DFT results

With HSE06 on r²SCAN geometries, we obtain for Zn2SnO4 (P4122) with 12.5% of the Sn sites occupied by W (1.5×10²¹ cm⁻³) (neutral dopants in a periodic supercell, undoped r2SCAN lattice parameters, without SOC) (remark: not checked against measurements; other states lie between the host-like edges) a calculated gap between the doped cell's filled and empty bands (at the sampled k-points) of 0.271 eV.